DFT results

- HfGeS (P4/nmm), element: Ge: a learned potential, harmonic, on a structure that the potential relaxed and DFT didn't lowest optical phonon at Γ (negative if imaginary) by a learned potential 94 cm⁻¹, highest phonon at Γ without the LO shift by a learned potential 314 cm⁻¹, lowest phonon among the waves that double the cell (negative if imaginary) by a learned potential 53 cm⁻¹, most imaginary phonon (negative, or 0 if there is none) by a learned potential 0 cm⁻¹, top of the phonon spectrum by a learned potential 328 cm⁻¹, mean phonon frequency by a learned potential 202 cm⁻¹
- intermetallic Mg2Tl (I41/amd): r2SCAN, from the optical spectrum plasma energy of the free electrons 6.65 eV
- intermetallic BaAc3Au4 (Pm): r2SCAN+rVV10 density 10.96 g/cm³, energy above competing phases 20 meV/atom, cohesive energy 4.45 eV/atom, states at Fermi level 0.83 per eV per atom
- BaAg2Bi2 (P4/nmm): DFT-r2SCAN root-mean-square Fermi velocity 7.54 10⁵ m/s, ratio of the middle to the lowest plasma frequency 3.0
- KAsS2 (C2/c): r2SCAN+rVV10 density 2.69 g/cm³, energy above competing phases 36 meV/atom, cohesive energy 3.28 eV/atom
- lithium thiophosphate (Pmn21), temperature: 300: DFT-r2SCAN lattice thermal conductivity in its best direction at 300 K by the Boltzmann equation in r2SCAN 5.51 W/(m K), mean lattice thermal conductivity with one isotope of each element at 300 K by the Boltzmann equation in r2SCAN 4.66 W/(m K), share of the heat-carrying phonons' scattering that is by four-phonon collisions at 300 K by the Boltzmann equation in r2SCAN 15 %, free path beyond which half of the heat is carried at 300 K by the Boltzmann equation in r2SCAN 51.1 nm
- Sr8H8I5Br3 (P4mm): DFT-HSE06 theoretical band gap 4.3 eV
- cesium copper fluoride (CsCuF4) (C2/c): r2SCAN+rVV10 density 4.69 g/cm³, energy above competing phases 21 meV/atom, cohesive energy 3.64 eV/atom
- rubidium sodium barium phosphide (Rb2Na2BaP2) (R-3m): r2SCAN+rVV10 with independent particles and HSE06's gap, at long wavelengths long-wave birefringence by independent particles 0.012, long-wave refractive index by independent particles 2.60
- potassium silver telluride (KAgTe2) (P4/mbm): DFT-r2SCAN magnetic moment 0.0 μB/atom
- sodium lanthanum copper phosphide (NaLaCu2P2) (P-3m1): DFT-r2SCAN resistivity at 300 K 43 μΩ cm
- beta-Li3TaO4 (C2/c): r2SCAN+rVV10 with independent particles and HSE06's gap electronic permittivity by independent particles 3.66, Abbe number 43.7, spread of the onset of absorption between polarisations 0.07 eV, absorption coefficient at 589 nm 0.00 per μm